According to GGA-PBE, a neutral O-site vacancy (site 2 of 4) in Ruddlesden–Popper Li2SrNb2O7 (space group Cmcm) (supercell of 24 atoms) has a mean outward NN displacement Δr around the defect of 0.090 Å and a greatest distance moved by any host atom of 0.593 Å.